crystal	space group	method	result
CeCsP2S6	P2_1/c, no. 14	r2SCAN+rVV10	occupation n_3p per S atom 4.6; S 3p-band center vs. VBM (occupied states) -3.04 eV
Ba2AtBr3	P-4m2, no. 115	r2SCAN+rVV10	occupation n_5p per Ba atom 6.0; Ba 5p-band center vs. VBM (occupied states) -12.10 eV; occupation n_6p per At atom 5.7; At 6p-band center vs. VBM (occupied states) -1.01 eV; occupation n_4p per Br atom 5.8; Br 4p-band center vs. VBM (occupied states) -1.89 eV